Simulation summary

crystal, case, functional, remark, binding energy (positive if bound) relative to a free H atom and a free F atom (charge +2 before and after) [eV], binding energy (positive if bound) relative to a free H atom and a free F atom (Fermi level at the VBM of amorphous InGaZnO4) [eV], binding energy (positive if bound) relative to a free H atom and a free F atom (Fermi level at mid-gap of amorphous InGaZnO4) [eV]
an O vacancy with added H and F near the interface of amorphous SiO2 on amorphous InGaZnO4 (model 2), 6.6 Å into the amorphous InGaZnO4 from interface 1, HISS, one site in one model; a nearby site is lower; a lower state of another sort isn't counted; a lower structure may be missing; not checked against measurements, 9.12, 9.12, 9.12